| Crystal | Space group | Case | Method | Remark | Result | measured |
|---|---|---|---|---|---|---|
| MgPd₇As₂Te₂ | I4/mmm, no. 139 | Ge at the As position, 1 out of 4 | MACE-MPA-0 (machine-learned potential) | - | ΔE_sub 0.2 eV | - |
| HfAg | - | (001) film, thickness of about 13 Å, with substitution of the outermost Hf by Zr | DFT-PBEsol | - | average nearest-neighbor distance 2.843 Å; height difference Δz between the highest and lowest atoms 11.07 Å; distance from a substituted site to the nearest host atom in the film 2.857 Å | - |
| Cs₂InBiI₆ | R3̄, no. 148 | Sb at the Bi position, 1 out of 4 | r²SCAN+rVV10+SOC | doubtful: it includes the strain energy of another functional's geometry | ΔE_sub 0.3 eV | - |
| Nb₃W (0001) surface | R3̄m, no. 166 | 5.6 Å thick layer | DFT-r2SCAN | - | average nearest-neighbor distance 2.625 Å; vertical distance between the film's topmost and bottommost nuclei 4.221 Å; minimum interatomic distance 2.444 Å | - |
| 2H-NbS2 | P63/mmc | Ga substituting for Nb, 1 in 8 | r²SCAN+rVV10 | doubtful: the cells may differ in a second way, such as a distortion that only some of them made, so their differences needn't come from the stated change | electronic DOS in a window of about ±0.4 eV centered on the Fermi energy 0.533 states/eV per atom | - |
| Ca₄Cu | Pm3̄m, no. 221 | Li at the Cu position, 1 out of 8 | DFT-r2SCAN | - | cell parameter a 5.732 Å; avg. dopant–NN distance (6 neighbors) 2.973 Å; ΔV/V (per-atom volumes) 1.569 % | - |
| SrMnNiGe₂ (100) surface | I4̄m2, no. 119 | 8.3 Å thick layer | DFT-r2SCAN | - | net magnetization 0.7 μB per atom | - |
| 1T-titanium disulfide | P3̄m1, no. 164 | - | DFT-HSE06 | - | computed band gap Eg 0.6 eV | band gap 0.17 eV (1T) |